crystal; symmetry; case; functional; remark; result
tetragonal TiPbCaSrO₆; I4̄; -2.25% biaxial strain parallel to (001), zero out-of-plane strain; GGA-PBEsol; -; theoretical Eg 1.9 eV
hexagonal WTaSe₂Te₂; P6̄m2; -3% [11̄00] uniaxial strain; optB88-vdW; -; "density of states within about 0.2 eV of the Fermi energy 0.538 states/eV per atom; E(ε) − E(0) 9.277 meV atom⁻¹; uniaxial stress σ (positive in tension) -4.004 GPa"
hexagonal MoSeTe; P6̄m2; +2.25% axial strain along [11̄00] at fixed cross-section; LDA (VWN); -; theoretical min. direct gap 0.598 eV
orthorhombic Sn₂Ag₃Li₃; Pmm2; -4.5% (001) biaxial strain; GGA-PBE; -; "density of states within about 0.2 eV of the Fermi energy 0.300 states/eV per atom; E(ε) − E(0) 22.46 meV atom⁻¹; half-trace of the in-plane stress tensor (compression negative) -4.316 GPa"
monoclinic Sc₂GeTiO₇; Cm; -; r²SCAN; doubtful; direction-averaged hole mass mh (harmonic mean) 4.515 m_e
cubic HgPd₂Ti; Fm3̄m; lattice fixed to that of TiPd₂Zn; optB88-vdW; -; "density of states within about 0.2 eV of the Fermi energy 0.770 states/eV per atom; average band velocity magnitude at EF 3.683 10⁵ m/s"
cubic AlY₃N₄; P4̄3m; -; revPBE; -; ΔHf -1.4 eV per atom
InBiMnTe₄; -; free-standing 2D crystal; RPBE; -; magnetization M 0.7 Bohr magnetons per atom
monoclinic ZnPtNbY; Pm; -; GGA-PBE; -; theoretical Eg 0.0 eV
Mn₂Ta Laves phase; -; -1.6% (0001) biaxial strain; GGA-PBEsol; -; "density of states within about 0.4 eV of the Fermi energy 1.374 states/eV per atom; E(ε) − E(0) 9.347 meV atom⁻¹; half-trace of the in-plane stress tensor (compression negative) -7.297 GPa"
Ba3SrTa2O9; P-3m1; -0.8% biaxial strain in the (11-20) plane; GGA-PBEsol; doubtful; direction-averaged hole mass mh (harmonic mean) 1.608 m_e
tetragonal FeCdMg₂O₄; P4/mmm; -; GGA-PBE; -; theoretical Eg 0.0 eV